| Formula | Case | Functional | Remark | Result |
|---|---|---|---|---|
| reaction Ru(CH3)Cp(CO)2* → RuCp(CO)2* + CH3* on Ru(0001) precovered with 7.5 NH per nm² | slab area 1.59 × 10⁻¹⁴ cm² per cell | harmonic transition-state theory on optB88-vdW//rev-vdW-DF2 | the same calculation in rev-vdW-DF2 missed its lab check on clean surfaces' barriers; the layer has a lower arrangement that the search missed; may be too fast, as any rise to the separated fragments isn't counted | log₁₀ of the forward rate constant k_f (s⁻¹) at 200 °C 2.5; log₁₀ of the forward rate constant k_f (s⁻¹) at 300 °C 4.3; log₁₀ of the forward rate constant k_f (s⁻¹) at 400 °C 5.6; base-10 logarithm of the reaction probability per incident gas molecule at 300 °C, if not blocked by the layer 0.0 |
| the reaction CH2CH* → CH2C* + H* on Hf/N-terminated HfN(100) | - | harmonic transition-state theory on r²SCAN+rVV10//rev-vdW-DF2 | the same calculation in rev-vdW-DF2 missed its lab check on barriers | log₁₀ of the forward rate constant k_f (s⁻¹) at 200 °C 0.9; log₁₀ of the forward rate constant k_f (s⁻¹) at 300 °C 2.9; log₁₀ of the forward rate constant k_f (s⁻¹) at 400 °C 4.3; log10 of the site-normalized backward rate constant in s⁻¹ at unit coverages, 300 °C 5.1 |
| reaction Ir(MeCp)(chd)* → Ir(cyclo[C(CH2)CHCHCHCH])(chd)* + H* on Ir(211) precovered with 7.7 NH per nm² | 1.82 nm² cell, chd: 1,3-cyclohexadiene | harmonic transition-state theory on r²SCAN+rVV10//rev-vdW-DF2 | the same calculation in rev-vdW-DF2 missed its lab check on clean surfaces' barriers; an adsorbate's ring lies on the surface, and has nearly left its metal; may be too fast, as any rise to the separated fragments isn't counted | log₁₀ of the forward rate constant k_f (s⁻¹) at 200 °C 4.2; log₁₀ of the forward rate constant k_f (s⁻¹) at 300 °C 5.7; log₁₀ of the forward rate constant k_f (s⁻¹) at 400 °C 6.8 |
| CH₄* → CH₃* + H* on Rh(211) precovered with 7.5 × 10¹⁴ CH₃ cm⁻² | slab area 1.07 × 10⁻¹⁴ cm² per cell | harmonic transition-state theory on RPBE//rev-vdW-DF2 | - | log₁₀ of the forward rate constant k_f (s⁻¹) at 200 °C -11.3; log₁₀ of the forward rate constant k_f (s⁻¹) at 300 °C -7.7; log₁₀ of the forward rate constant k_f (s⁻¹) at 400 °C -5.1; log10 of the site-normalized backward rate constant in s⁻¹ at unit coverages, 300 °C 10.6; base-10 logarithm of the reaction probability per incident gas molecule at 300 °C, if not blocked by the layer -20.7 |